DFT results

| Formula | Space group | Case | Functional | Remark | Result |
|---|---|---|---|---|---|
| MnCuZn$_2$(110) slab | P4/mmm | 3.8 Å film | DFT (LDA) | - | E$_{vac}$ − E$_F$ 4.08 eV |
| CoNiAs$_2$(11$\bar{2}$0) slab | P$\bar{3}$m1 | 3.6 Å film | DFT-PBE | - | E$_{vac}$ − E$_F$ 4.79 eV |
| Ga3Al2AsSb4 | Cm | (010) surface, 4.3 Å film | DFT-PBEsol | - | computed smallest direct gap 1.353 eV |
| WMo$_3$Te$_8$ | Pm | - | SCAN | doubtful: it includes the strain energy of another functional's geometry | ΔH$_f$ -0.19 eV atom⁻¹ |